C5Br8F4N2O (C2/c) by rVV10 (remark: without LO-TO splitting) → highest zone-center phonon 1037 cm⁻¹
NiPt5 (P4/mmm, no. 123), nonmagnetic calculation by HISS (remark: doubtful: it includes the strain energy of another functional's geometry) → energy relative to the ferromagnetic start 1290 meV per Ni atom
GaPdSc (P-62m, no. 189) by SCAN → density of states within about 0.2 eV of the Fermi level 0.580 states/eV per atom
Rb2LaSbTe3S (Pm) by AM05 (remark: doubtful) → hole mass (harmonic mean over directions) 0.710 m_e
Cd3MgS3Se (P4/mmm, no. 123) by DFT-HSE06 → theoretical smallest direct gap 1.690 eV
defect chalcopyrite Ga2HgSe4 (I-4, no. 82) by GLLB-SC → theoretical smallest direct gap 1.843 eV; vs expt.: smallest direct gap = 1.95 eV (thiogallate, 300 K, optical)
MgSe6Zn5 (P3m1, no. 156) by DFT-PBEsol → hole mass (harmonic mean over directions) 0.288 m_e, shear modulus (Hill average) 25.09 GPa, Young's modulus (Hill average) 66.30 GPa, elastic constant C11 98.75 GPa, elastic constant C12 47.62 GPa
F9GaSc2 (P-3m1, no. 164), ε_[0001] = -2.4%, uniaxial by PET-MAD-S 1.6+D3(BJ) (machine-learned potential) → energy relative to the unstrained cell 1.704 meV/atom, uniaxial stress, positive in tension -1.453 GPa
MnO4TiV (Cm, no. 8), (010) biaxial strain, ε = +0.8% by MACE-MPA-0 (machine-learned potential) → volume 11.5 Å³ per atom
Br6MgSbTl (P312, no. 149) by DFT-r2SCAN → electron effective mass 1.11 electron masses
AuH6InRb2 (I4/mmm, no. 139) by DFT (LDA) (remark: doubtful: it includes the strain energy of another functional's geometry) → formation energy -0.19 eV per atom
Cd2SnSSe2 (P-3m1) by DFT-PBEsol → volume 22.8 Å³ per atom
Co4FeSn5 (P4/mmm, no. 123) by OFR2 (remark: doubtful: it includes the strain energy of another functional's geometry) → formation energy 0.20 eV per atom
CdK2SiTe4 (I-42m, no. 121), +3% biaxial (110) strain at constant perpendicular cell length by DFT-HSE06 → theoretical band gap 1.99 eV
AgAl4Cu (C2/m, no. 12) by DFT-HSE06 (remark: doubtful: it includes the strain energy of another functional's geometry) → formation energy -0.01 eV per atom
AuTaBr6 (R-3), at 2 GPa by mTASK (remark: doubtful) → hole mass (harmonic mean over directions) 0.685 m_e